DFT results

Compound  Space group  System  Functional  Al-induced change in net cell magnetic moment (one atom added) [Bohr magnetons]
Lu₂Ge₂O₇  C2/m, #12  aluminum at an interstitial site  r²SCAN  1
Hf₄Co₂Cd₅  P2/m, #10  aluminum at an interstitial site  r²SCAN  0.00
SrNb₄O₆  P4/mmm, #123  aluminum at an interstitial site  GGA-PBEsol  0.00
Ti₄GeN₂  Cmcm, #63  aluminum at an interstitial site  r²SCAN  0.00